Simulation summary

We ran optB88-vdW//rev-vdW-DF2 on SiH2Cl2* ⟶ SiH2Cl* + Cl* on a 7.6 nm⁻² Si-precovered, Si-terminated IrSi(011) surface (b < a < c) (A = 1.57 nm²) (remark: the same calculation in rev-vdW-DF2 missed its lab check on clean surfaces' barriers; the surface itself rearranges) and found that its transition-state energy relative to the separately adsorbed products is 1.46 eV.
We ran RPBE//rev-vdW-DF2 on the reaction HI* → H* + I* on Rh(111) precovered with 2.5 Me-amd per nm² (1.57 nm² cell, Me-amd: N,N'-dimethylacetamidinate) (remark: the saddle is mainly another motion than the bond's breaking) and found that its transition-state energy relative to the separately adsorbed products is 2.11 eV.